Task: estimate the DFT-LDA result for Fe_Mn (15-fold site) in Mn5Si3 (P63/mcm) (substitution level 1/20).
Answer: density of states within about 0.4 eV of the Fermi level 1.174 states/eV per atom

Task: estimate the optB88-vdW result for the (110) surface of YScRuAg (P4mm) (11.7 Å film).
Answer: work function 3.17 eV

Task: estimate the HSEsol result for Cr3TiC2N2 (C2/m).
Answer: theoretical band gap 0.00 eV

Task: estimate the HSE06 hybrid DFT result for the (010) surface of YHOSe (P21/m) (9.9 Å film).
Answer: surface energy 0.64 J/m2